Simulation summary

Calculations on an ordered monolayer of the aminosilane C14H16F17NSi (O-H* + R-SiMe2(NMe2) → O-SiMe2R* + HNMe2, R = 1H,1H,2H,2H-perfluorodecyl) on hydroxylated rutile SnO2(110), with 4.7 terminal OH and 4.7 bridging OH per nm² (2.33 molecules per nm², 1 per cell) with rev-vdW-DF2 (remark: not checked against measurements; sensitive to the slab's thickness) yield a reaction energy per molecule relative to the uncoated surface and gas-phase molecules (negative = favorable) of -1.28 eV and a ΔE_rxn per unit area (vs uncoated surface + gas, negative if exothermic) of -3.0 eV/nm².
Calculations on an ordered monolayer of the thiol C2H6S (R-SH → RS* + H*, R = ethyl, H* on a surface anion) on wurtzite ZnO, clean (10-10) surface (4.47 molecules per nm², 3 per cell) with rev-vdW-DF2 (remark: not checked against measurements) yield a reaction energy per molecule relative to the uncoated surface and gas-phase molecules (negative = favorable) of -1.88 eV and a ΔE_rxn per unit area (vs uncoated surface + gas, negative if exothermic) of -8.4 eV/nm².
With BEEF-vdW on rev-vdW-DF2 geometries, we obtain for an ordered monolayer of the sulfonic acid C18H38O3S (R-SO3H → RSO3* + H*, R = octadecyl, H* on a surface anion) on bare hexagonal La2O3(0001) (3.74 molecules per nm², 2 per cell) (remark: not checked against measurements; includes a rearrangement of the surface) a reaction energy per molecule relative to the uncoated surface and gas-phase molecules (negative = favorable) of -3.48 eV.
With optB88-vdW on rev-vdW-DF2 geometries, we obtain for an ordered monolayer of the carboxylic acid C12H24O2 (R-COOH → RCOO* + ½ H2, R = undecyl) on bare Al(111) (3.63 molecules per nm², 1 per cell) (remark: not checked against measurements; a thicker slab binds a little more weakly) a reaction energy per molecule relative to the uncoated surface and gas-phase molecules (negative = favorable) of -3.09 eV.
Calculations on an ordered monolayer of the carboxylic acid C9H18O2 (R-COOH → RCOO* + ½ H2, R = octyl) on clean β-Mo2N (001) surface (3.69 molecules per nm², 2 per cell) with optB88-vdW on rev-vdW-DF2 geometries (remark: not checked against measurements; r2SCAN+rVV10's magnetism here may be an artefact; the uncoated surface has a lower, rebuilt form) yield a reaction energy per molecule relative to the uncoated surface and gas-phase molecules (negative = favorable) of -3.24 eV.
Calculations on an ordered monolayer of the phosphonic acid C11H26NO3P (R-PO(OH)2 → RPO3H* + H*, R = 11-aminoundecyl, H* on a surface anion) on clean (0001) facet of α-phase Al2O3 (5.11 molecules per nm², 1 per cell) with BEEF-vdW on rev-vdW-DF2 geometries (remark: not checked against measurements; protons moved, so the layer isn't quite the equation's product; includes a rearrangement of the surface) yield a reaction energy per molecule relative to the uncoated surface and gas-phase molecules (negative = favorable) of -3.40 eV.
Calculations on an ordered monolayer of the alkyne C14H26 (R-C≡CH → RCC* + ½ H2, R = dodecyl) on clean NiAl(110) surface (3.46 molecules per nm², 2 per cell) with r2SCAN+rVV10 on rev-vdW-DF2 geometries (remark: not checked against measurements) yield a reaction energy per molecule relative to the uncoated surface and gas-phase molecules (negative = favorable) of -2.31 eV and a bare-substrate work function of 4.87 eV.
Calculations on an ordered monolayer of the alcohol C12H26O (R-OH → RO* + H*, R = dodecyl, H* on a surface anion) on clean RuO2(110) surface (5.1 molecules per nm², 2 per cell) with rev-vdW-DF2 (remark: not checked against measurements; r2SCAN+rVV10's magnetism here may be an artefact; protons moved, so the layer isn't quite the equation's product; without spin, though the layer may be magnetic) yield a reaction energy per molecule relative to the uncoated surface and gas-phase molecules (negative = favorable) of -2.34 eV and a ΔE_rxn per unit area (vs uncoated surface + gas, negative if exothermic) of -11.9 eV/nm².
With BEEF-vdW on rev-vdW-DF2 geometries, we obtain for an ordered monolayer of the carboxylic acid C7H5F9O2 (R-COOH → RCOO* + H*, R = 1H,1H,2H,2H-perfluorohexyl, H* on a surface anion) on clean AlN(10-10) surface (2.16 molecules per nm², 1 per cell) (remark: not checked against measurements) a reaction energy per molecule relative to the uncoated surface and gas-phase molecules (negative = favorable) of -4.85 eV.
Calculations on an ordered monolayer of the phosphonic acid C6H6F9O3P (R-PO(OH)2 → RPO3H* + ½ H2, R = 1H,1H,2H,2H-perfluorohexyl) on clean Rh(111) (2.68 molecules per nm², 1 per cell) with r2SCAN+rVV10 on rev-vdW-DF2 geometries (remark: not checked against measurements) yield a reaction energy per molecule relative to the uncoated surface and gas-phase molecules (negative = favorable) of -2.05 eV and a bare-substrate work function of 5.24 eV.
Calculations on an ordered monolayer of the amine C12H27N (R-NH2 → RNH2*, R = dodecyl) on bare Pt(111) (5 molecules per nm², 1 per cell) with BEEF-vdW on rev-vdW-DF2 geometries (remark: not checked against measurements) yield a reaction energy per molecule relative to the uncoated surface and gas-phase molecules (negative = favorable) of -1.09 eV and a bare-substrate work function of 5.92 eV.
With optB88-vdW on rev-vdW-DF2 geometries, we obtain for an ordered monolayer of the phosphonic acid C6H7O3P (R-PO(OH)2 → RPO3H* + H*, R = phenyl, H* on a surface anion) on bare MgO(100) (4.55 molecules per nm², 2 per cell) (remark: not checked against measurements; protons moved, so the layer isn't quite the equation's product; the molecules pull a cation off the surface, and may etch it) a reaction energy per molecule relative to the uncoated surface and gas-phase molecules (negative = favorable) of -3.20 eV.
With r2SCAN+rVV10 on rev-vdW-DF2 geometries, we obtain for an ordered monolayer of the amine C6H7N (R-NH2 → RNH2*, R = phenyl) on bare tetragonal SrTiO3(001), TiO2-ended (4.95 molecules per nm², 3 per cell) (remark: not checked against measurements; not every molecule is bonded to the surface) a reaction energy per molecule relative to the uncoated surface and gas-phase molecules (negative = favorable) of -1.27 eV.
With r2SCAN+rVV10 on rev-vdW-DF2 geometries, we obtain for an ordered monolayer of C6H6O (R-OH → RO* + H*, R = phenyl, H* on a surface anion) on clean (-111) surface of monoclinic ZrO2 (2.25 molecules per nm², 1 per cell) (remark: not checked against measurements) a reaction energy per molecule relative to the uncoated surface and gas-phase molecules (negative = favorable) of -2.25 eV.
With rev-vdW-DF2, we obtain for an ordered monolayer of the carboxylic acid C19H38O2 (R-COOH → RCOO* + ½ H2, R = octadecyl) on clean Nb(110) (5.21 molecules per nm², 2 per cell) (remark: not checked against measurements; a carboxylate has bent over, and binds through its carbon too) a reaction energy per molecule relative to the uncoated surface and gas-phase molecules (negative = favorable) of -4.38 eV and a ΔE_rxn per unit area (vs uncoated surface + gas, negative if exothermic) of -22.8 eV/nm².
Calculations on an ordered monolayer of the thiol C4H10S (R-SH → RS* + ½ H2, R = butyl) on bare Re(0001) (5.08 molecules per nm², 1 per cell) with BEEF-vdW on rev-vdW-DF2 geometries (remark: not checked against measurements) yield a reaction energy per molecule relative to the uncoated surface and gas-phase molecules (negative = favorable) of -1.84 eV and a bare-substrate work function of 5.23 eV.